compound & space group & system & functional & remark & result & measured \\
\hline
MoPt$_{4}$ & I4/m & +0.5% (001) biaxial strain & BLYP & - & density of electronic states g(E) within roughly 0.2 eV on either side of the Fermi level 0.909 states/eV per atom & - \\
ScInCl4Br2 & C2 & - & HSE06+D3 & - & average distance between Sc and its 6 nearest neighbours 2.550 Å; average distance between In and its 6 nearest neighbours 2.581 Å & - \\
Mg$_{2}$HfIn & P4/mmm & - & DFT-LDA & - & volume 20 Å³ per atom & - \\
NbRu2Al & Fm-3m & +1.5% uniaxial strain along [111], other dimensions held & r2SCAN meta-GGA & - & softest optical mode frequency at q = 0 (negative if unstable) 193.4 cm^-1 & - \\
Cd$_{2}$RuZn$_{3}$ & R$\bar{3}$m & - & r2SCAN+D3(BJ) & - & volume 16 Å³ per atom & - \\
CSi$_{2}$Ge$_{3}$ & Imm2 & - & PET-OMAD-S (machine-learned potential) & - & Debye temperature from elastic constants 460.6 K & - \\
NbIr5Al4 & P4/mmm & - & r2SCAN meta-GGA & - & computed E$_{g}$ 0.0 eV & - \\
Cd$_{2}$MnTe$_{3}$ & P6$_{3}$mc & - & r2SCAN meta-GGA & not the ground state & net spin moment 0.8 Bohr magnetons per atom & - \\
Sr$_{2}$Ga$_{2}$Al$_{2}$TeS$_{7}$ & Cm & ε = +2.4% along [100], all other strain components zero & r2SCAN meta-GGA & - & static dielectric constant ε$_{0}$ 10 & - \\
MgCd$_{3}$Te$_{4}$ & R3m & - & GGA-PBEsol & - & softest optical mode frequency at q = 0 (negative if unstable) 23.29 cm^-1 & - \\
NaTlS & P3m1 & - & AFQMC & - & cohesive energy E$_{c}$ 2.921 eV per atom & - \\
HgCdC$_{4}$N$_{4}$S$_{4}$ & I$\bar{4}$ & +3% [100] uniaxial strain & r2SCAN meta-GGA & - & softest optical mode frequency at q = 0 (negative if unstable) 28.78 cm^-1; mean high-frequency relative permittivity 3.418; static refractive index n(0) averaged over directions 1.849 & unstrained HgCdC4N4S4 (I-4): refractive index = 1.753 (at 633 nm, along c, 300 K) \\